Computed values

Calculations on an isolated sheet of antimony(III) telluride in P-3m1 (2L) with HISS yield a calculated E_g (direct) of 0.984 eV.

With HSE06+D3, we obtain for lizardite-1T (Mg3H4Si2O9) a calculated E_g (direct) of 6.293 eV.

Calculations on MgZn2S2Te in Imm2 with HSE06 yield a calculated E_g (direct) of 2.247 eV.

With HSE06, we obtain for the (100) surface of BaAl2Te4 in P4/nbm (12.7 Å film) a calculated E_g (direct) of 2.677 eV.